Calculated properties

Within optB86b-vdW, Ir_Nb in CrB-type NbB (1 in 14) is found to have an electronic DOS in a window of about ±0.4 eV centered on the Fermi energy of 0.332 states/eV per atom.

Within DFT-PBEsol, Mn_Fe in FeNiZn2 (space group P4mm) (1 in 8) is found to have an electronic DOS in a window of about ±0.4 eV centered on the Fermi energy of 0.592 states/eV per atom, a degree of spin polarisation around EF of -10.88 %, a total magnetization of the cell of 20.86 μB and a maximum spin magnetic moment on a single atom of 2.586 μB.